DFT results

o-hafnia in Pca21, No. 29, interstitial hydrogen next to a tantalum dopant on a hafnium site, charge -1, C1 symmetry, local vibrational mode: the 3rd highest of 3 | DFT (r2SCAN) | harmonic frequency 1014 cm-1
α-cristobalite SiO2(101) surface with 4.9 single silanol groups per nm², band of the bend of HfH bonded to two Cl and two O (mixed with the motion of the slab's own bonds; Si-O stretch of OH bonded to Hf and Si; one mode per cell) at the reacting site after the step O-HfCl3* + H2 → O-HfHCl2* + HCl (earlier: HfCl4 binds at O-H and loses Cl as HCl), 1.6 nm² supercell | rev-vdW-DF2 (remark: such values missed their lab check in r2SCAN+rVV10; the product may have lower forms; less sure, as it couples to atoms that were held) | harmonic vibrational frequency 727 cm-1